According to r2SCAN, LaNi2Pt2Ga6 (space group Amm2) has a mean distance from Ni to its 8 nearest neighbours of 2.532 Å.

According to PBEsol, strontium substituting for zirconium in SiZr2 (space group I4/mcm) (substituted fraction x = 1/16) has a substitution energy of 3.2 eV.